At the r2SCAN level, cubic V₆GaSn(201) surface in Pm3̄ shows a surface energy γ of 2.1 J/m². According to r2SCAN, orthorhombic Bi₂MgO₅(021) surface in Pbca has a surface energy γ of 0.8 J/m². At the r2SCAN+U+rVV10 level, orthorhombic GaVO₄(010) surface in Cmcm shows a surface energy γ of 0.8 J/m². At the r2SCAN+rVV10 level, tetragonal MgZr₃N₄(100) surface in I4/mmm shows a surface energy γ of 1.8 J/m². According to r2SCAN, orthorhombic Nb₄C₂P(130) surface in Cmcm has a surface energy γ of 1.6 J/m². According to r2SCAN+rVV10, orthorhombic KCaNb₂O₆(010) surface in Cmmm has a surface energy γ of 1.2 J/m². According to r2SCAN, cubic SrMgCu₄(331) surface in F4̄3m has a surface energy γ of 0.9 J/m². According to r2SCAN, monoclinic Ni₈Si₂P(100) surface in C2/m (no spin) has a surface energy γ of 2.0 J/m². According to PBEsol, the (211) surface of W2B in I4/mcm has a surface energy γ of 3.5 J/m². At the r2SCAN level, hexagonal TaPt₃(101̄3) surface in P6₃/mmc shows a surface energy γ of 2.1 J/m². At the r2SCAN+rVV10 level, the (210) surface plane of cherepanovite (RhAs) shows a surface energy γ of 1.2 J/m². At the r2SCAN level, orthorhombic La₃AuO(100) surface in Pnma shows a surface energy γ of 0.9 J/m². At the r2SCAN level, the (211) surface of Zr2MoSi2 in P4/mbm shows a surface energy γ of 2.2 J/m². At the r2SCAN level, tetragonal Pd₅TlSe(113) surface in P4/mmm shows a surface energy γ of 0.9 J/m². At the r2SCAN+rVV10 level, the (100) surface of K3Mg2Cl7 in I4/mmm shows a surface energy γ of 0.3 J/m². According to r2SCAN, the (100) surface of Cu7Al in Fm-3m has a surface energy γ of 1.7 J/m².